Simulation summary

With DFT-HSE06, we obtain for GaAlAg2O4 (R-3m, No. 166) a calculated band gap of 2.40 eV.
Calculations on Zn2Be4Se5Te (P3m1, No. 156) with evGW0@r2SCAN yield a calculated band gap of 3.45 eV.
Calculations on Pd2Ir7 (P-31m, No. 162) with rVV10 yield a calculated band gap of 0.00 eV.
With DFT-r2SCAN, we obtain for RhRbCsCl4Br2 (I-4m2, No. 119) a calculated band gap of 0.00 eV.